Task: estimate the HSE06@PBE result for Sn2ZnO3 in C2/m, no. 12.
Answer: theoretical VBM–CBM gap 1.97 eV

Task: estimate the r2SCAN+rVV10 result for Hf2ZrMoN4 in P3m1, no. 156 (biaxially strained by -2% in the (0001) plane).
Answer: theoretical VBM–CBM gap 0.00 eV

Q: What does GGA-PBEsol give for Hf3AuZn2 in P-3m1?
A: The enthalpy of formation is -0.26 eV/atom.

Q: What does PET-OMAD-S+D3(BJ) (machine-learned potential) give for WMo3S8 in P-6m2, no. 187?
A: The volume is 16.3 Å3/atom.

Q: What does LDA give for a sheet of MnSb2Se2Te2?
A: The total magnetic moment per atom is 0.71 μB per atom.

Task: estimate the r²SCAN result for WMo3N4 in C2/m, no. 12 (uniaxial strain ε = -1.5% along [010]).
Answer: lattice constant a 12.45 angstrom, length of lattice vector b 2.811 angstrom, unit-cell edge length c 4.969 angstrom, crystal density 10.98 g/cc, average nearest-neighbor distance 2.159 angstrom and minimum distance from N to its nearest neighbors 2.149 angstrom

Q: What does r²SCAN give for W3ReS5Se3 in P3m1, no. 156 (remark: doubtful: it includes the strain energy of another functional's geometry)?
A: The enthalpy of formation is -0.64 eV/atom.

Q: What does GGA-PBE give for MoCrSi2 in P2_1, no. 4 (remark: doubtful)?
A: The total magnetic moment per atom is 0.33 μB per atom.

Task: estimate the LDA result for Ru3Co5 in Pmm2, no. 25 (biaxially strained by +3% in the (010) plane).
Answer: mean density of states in a window of roughly ±0.2 eV centred on EF 1.604 states/eV per atom, E(ε) − E(0) 38.60 meV/atom and average of the two in-plane principal stresses (tension taken as positive) 17.79 GPa

Q: What does PBE+D3(BJ) give for TlGaSeTe in P-6m2, no. 187 (biaxially strained by +3% in the (0001) plane)?
A: The volume is 31.3 Å3/atom.

Q: What does MACE-MPA-0 (machine-learned potential) give for HfSnO4 in P-4m2, no. 115 (under 15 GPa)?
A: The volume is 10.7 Å3/atom.

Q: What does PBE0 give for rock salt CaSe (uniaxial strain ε = +2.4% along [111])?
A: The theoretical smallest valence-to-conduction band gap at the same k-point is 4.764 eV.
In experiments on unstrained CaSe (NaCl type, Fm-3m), the smallest direct gap is 4.9 eV (single crystal, 2 K, direct gap at X point).